Simulation summary

CoCuAl2 [I4/mmm] by GGA-PBEsol -> average volume per atom 12 A^3/atom
Ag2HgSbTe4 [I-42m, tetragonal] by r²SCAN -> average volume per atom 35 A^3/atom